Simulation summary

bare α-Al2O3(0001), surface Al atom (bonded to H and 3 O; 0.6 Å above the adsorbate-free surface's top heavy atom) beside the adsorbed product of the step H2 → H* + H* (H2 dissociates at a bond to H), coverage 0.73 per nm² | PBEsol ΔSCF on r2SCAN+rVV10 geometries (remark: its calibration, in a metal, may not carry over; the product may have lower forms) | EB(Al 2p3/2) (adsorbate-free surface E_vac = 0, calibrated to one experimental line): 78.00 eV
bare AlN (10-10) substrate, surface Al atom (bonded to 3 N, and to O of the adsorbate; level with the adsorbate-free surface's top heavy atom) beside intact adsorbed N2O, coverage 1.08 per nm² | PBEsol ΔSCF on r2SCAN+rVV10 geometries (remark: its lab check passed, but had no case like this; its calibration, in a metal, may not carry over) | EB(Al 2p3/2) (adsorbate-free surface E_vac = 0, calibrated to one experimental line): 78.16 eV
adsorbate-free Al(111), surface Al atom (bonded to 9 Al, and to Ga of the adsorbate; 0.1 Å above the adsorbate-free surface's top heavy atom; one of 3 alike) beside reacted GaEt3 (split into C4H10Ga (on Al) and C2H5 (on Al)), coverage 0.91 per nm² | r2SCAN ΔSCF on r2SCAN+rVV10 geometries (remark: its lab check passed, but had no case like this; other products may be lower) | Al 2p3/2 binding energy (referenced to the Fermi level, calibrated to one measured line): 72.57 eV | binding energy offset of the aluminum 2p3/2 photoemission peak from the substrate's own peak: -0.08 eV | initial-state contribution to the Al 2p3/2 core-level shift relative to the substrate peak: -0.03 eV | final-state relaxation term in BE(Al 2p3/2) − BE(substrate Al 2p3/2): -0.05 eV
adsorbate-free Mo(110), Al atom (bonded to 3 H and N, and to 3 Mo of the surface) of intact adsorbed AlH3(NMe3), coverage 0.89 per nm² | r2SCAN ΔSCF on r2SCAN+rVV10 geometries (remark: its lab check passed, but had no case like this; its calibration, in a metal, may not carry over; at best metastable, as a reacted form is lower) | Al 2p3/2 binding energy (referenced to the Fermi level, calibrated to one measured line): 73.21 eV
(0001) face of beta-Si3N4 with surface densities of 6.0 nm⁻² F and 6.0 nm⁻² NH, Al atom (bonded to 3 C, and to F of the surface) of intact adsorbed AlMe3, coverage 0.67 per nm² | PBEsol ΔSCF on r2SCAN+rVV10 geometries (remark: its lab check passed, but had no case like this; its calibration, in a metal, may not carry over; at best metastable, as a reacted form is lower) | EB(Al 2p3/2) (adsorbate-free surface E_vac = 0, calibrated to one experimental line): 77.83 eV